Computed values

Task: estimate the harmonic transition-state theory on RPBE//rev-vdW-DF2 result for the decomposition of surface-bound CH2CHC(O)CHCHCHC to surface-bound CH2CHC(O)CHCCHC and hydrogen adatom on Rh(111).
Answer: log10 of the forward rate constant in s⁻¹ at 200 °C 7.4, log10 of the forward rate constant in s⁻¹ at 300 °C 8.4, log10 of the forward rate constant in s⁻¹ at 400 °C 9.2 and common logarithm of the rate constant of the back reaction in s⁻¹ per site, at 300 °C and unit coverages 8.2

Task: estimate the harmonic transition-state theory on RPBE//rev-vdW-DF2 result for the reaction CH3C(C)C(C)CH2* → CH2C(C)C(C)CH2* + H* on Ru(0001).
Answer: log10 of the forward rate constant in s⁻¹ at 200 °C 2.4, log10 of the forward rate constant in s⁻¹ at 300 °C 4.2, log10 of the forward rate constant in s⁻¹ at 400 °C 5.5 and common logarithm of the rate constant of the back reaction in s⁻¹ per site, at 300 °C and unit coverages 5.8

Q: What does harmonic transition-state theory on r2SCAN+rVV10//rev-vdW-DF2 give for HI(ad) → H(ad) + I(ad) on IrSi(011) (Si termination, b < a < c) (remark: the same calculation in rev-vdW-DF2 missed its lab check on barriers; the saddle is mainly another motion than the bond's breaking)?
A: The log10 of the forward rate constant in s⁻¹ at 200 °C is 12.0, the log10 of the forward rate constant in s⁻¹ at 300 °C is 12.1, the log10 of the forward rate constant in s⁻¹ at 400 °C is 12.3, the common logarithm of the rate constant of the back reaction in s⁻¹ per site, at 300 °C and unit coverages is -1.4 and the log10 of the reaction probability per gas-surface collision at 300 °C is 0.0.

Q: What does harmonic transition-state theory on r2SCAN+rVV10//rev-vdW-DF2 give for the formation of CH3* and adsorbed atomic carbon from CH3C* on Al-terminated gamma-TiAl(110) (remark: the same calculation in rev-vdW-DF2 missed its lab check on barriers; the slab's lower magnetic state isn't used)?
A: The log10 of the forward rate constant in s⁻¹ at 200 °C is -1.9, the log10 of the forward rate constant in s⁻¹ at 300 °C is 0.7 and the log10 of the forward rate constant in s⁻¹ at 400 °C is 2.5.

Q: What does harmonic transition-state theory on rev-vdW-DF2 give for the decomposition of surface-bound CF4 to surface-bound CF3 and fluorine adatom on Mo(110) (remark: this method missed its lab check on barriers)?
A: The log10 of the forward rate constant in s⁻¹ at 200 °C is 2.0, the log10 of the forward rate constant in s⁻¹ at 300 °C is 3.9, the log10 of the forward rate constant in s⁻¹ at 400 °C is 5.3, the common logarithm of the rate constant of the back reaction in s⁻¹ per site, at 300 °C and unit coverages is -11.6 and the log10 of the reaction probability per gas-surface collision at 300 °C is -9.7.

Task: estimate the harmonic transition-state theory on RPBE//rev-vdW-DF2 result for the reaction Al(CH3)3* → Al(CH3)2* + CH3* on Al/Ni-terminated NiAl(110) precovered with 4.3 CO per nm² (0.94 nm² cell) (remark: may be too fast, as any rise to the separated fragments isn't counted; the reactant is unbound in this method, so this means little).
Answer: log10 of the forward rate constant in s⁻¹ at 200 °C 10.9, log10 of the forward rate constant in s⁻¹ at 300 °C 11.2 and log10 of the forward rate constant in s⁻¹ at 400 °C 11.5

Q: What does harmonic transition-state theory on optB88-vdW//rev-vdW-DF2 give for Br atom transfer from adsorbed SiBrCl2 to the Si-terminated NbSi2(10-12) surface, leaving SiCl2* (remark: the same calculation in rev-vdW-DF2 missed its lab check on barriers)?
A: The log10 of the forward rate constant in s⁻¹ at 200 °C is 11.0, the log10 of the forward rate constant in s⁻¹ at 300 °C is 11.3, the log10 of the forward rate constant in s⁻¹ at 400 °C is 11.5 and the common logarithm of the rate constant of the back reaction in s⁻¹ per site, at 300 °C and unit coverages is 7.7.

Q: What does harmonic transition-state theory on RPBE//rev-vdW-DF2 give for the elementary step Ta((CH3)3CN)_ad → Ta_ad + (CH3)3CN_ad on silicon-terminated TaSi2(10-12)?
A: The log10 of the forward rate constant in s⁻¹ at 200 °C is 1.4, the log10 of the forward rate constant in s⁻¹ at 300 °C is 3.4, the log10 of the forward rate constant in s⁻¹ at 400 °C is 4.9 and the common logarithm of the rate constant of the back reaction in s⁻¹ per site, at 300 °C and unit coverages is 10.7.

Task: estimate the harmonic transition-state theory on optB88-vdW//rev-vdW-DF2 result for the reaction CH3OH* → CH3* + OH* on Al-terminated θ-CuAl2(001) (remark: the same calculation in rev-vdW-DF2 missed its lab check on barriers).
Answer: log10 of the forward rate constant in s⁻¹ at 200 °C 4.5, log10 of the forward rate constant in s⁻¹ at 300 °C 6.3, log10 of the forward rate constant in s⁻¹ at 400 °C 7.6, common logarithm of the rate constant of the back reaction in s⁻¹ per site, at 300 °C and unit coverages -10.5 and log10 of the reaction probability per gas-surface collision at 300 °C -3.1

Task: estimate the harmonic transition-state theory on r2SCAN+rVV10//rev-vdW-DF2 result for the reaction between adsorbed NH2 and one oxygen adatom yielding surface-bound NH and OH on the Si-terminated (011) face of PtSi (axes chosen so that b < a < c) (remark: the same calculation in rev-vdW-DF2 missed its lab check on barriers; the surface itself rearranges).
Answer: common logarithm of the rate constant of the forward reaction in s⁻¹ per site, at 200 °C and unit coverages 8.4, common logarithm of the rate constant of the forward reaction in s⁻¹ per site, at 300 °C and unit coverages 9.1, common logarithm of the rate constant of the forward reaction in s⁻¹ per site, at 400 °C and unit coverages 9.6 and common logarithm of the rate constant of the back reaction in s⁻¹ per site, at 300 °C and unit coverages 12.0

Task: estimate the harmonic transition-state theory on rev-vdW-DF2 result for TiNI* → TiN* + I* on the N/Ti-terminated TiN(100) surface (remark: this method missed its lab check on barriers; no saddle was found on the path).
Answer: log10 of the forward rate constant in s⁻¹ at 200 °C 2.2, log10 of the forward rate constant in s⁻¹ at 300 °C 4.2, log10 of the forward rate constant in s⁻¹ at 400 °C 5.6 and common logarithm of the rate constant of the back reaction in s⁻¹ per site, at 300 °C and unit coverages 12.5

Task: estimate the harmonic transition-state theory on r2SCAN+rVV10//rev-vdW-DF2 result for the reaction SiH2I* → SiH2* + I* on Ni-terminated δ-Ni2Si(100) (axes b < a < c) (remark: the same calculation in rev-vdW-DF2 missed its lab check on barriers; a pose with a barely broken bond is lower).
Answer: log10 of the forward rate constant in s⁻¹ at 200 °C 7.5, log10 of the forward rate constant in s⁻¹ at 300 °C 8.4 and log10 of the forward rate constant in s⁻¹ at 400 °C 9.1